First-principles data

When the reaction Mo(NH3)Br4* → Mo(NH3)Br3* + Br* on Mo/N-terminated β-Mo2N(001) is calculated with harmonic transition-state theory on rev-vdW-DF2 (remark: this method missed its lab check on barriers; further bonds break past the saddle), the log10 of the forward rate constant in s⁻¹ (200 °C) is 10.9, the log10 of the forward rate constant in s⁻¹ (300 °C) is 11.2, the log10 of the forward rate constant in s⁻¹ (400 °C) is 11.4 and the log10 of the backward rate constant in s⁻¹ (300 °C, per site at unit coverages) is 10.4. We ran ωB97M-V/SMD//B3LYP-D4 on the aqueous cleavage of the Ge-S bond of Ge(OH)3-SGeH3 (a cluster model of sulfur-passivated germanium) by acid hydrolysis with H3O⁺ (3 further explicit waters, etchant at 1 mol/L, an alternative to the lowest path found, associative path) (remark: this method missed its lab check; probably too high, as the hydronium must stay beside the bond) and found that its Gibbs energy barrier at 25 °C (largest rise from the reactants or any minimum reached first) is 105.2 kJ/mol.